formula, symmetry, case, functional, remark, result
BrCl3CsMgRb, "I4mm, No. 107", "under biaxial strain of +3% in the (001) plane, other dimensions fixed", HSE06+BSE, -, binding energy of the lowest direct exciton 0.969 eV; energy of the lowest bright exciton 4.704 eV; refractive index at 589 nm with excitons 1.792
Hf2Zr3VN6, P-62m, -, DFT (PBEsol), without LO-TO splitting, highest zone-center phonon frequency 672 cm⁻¹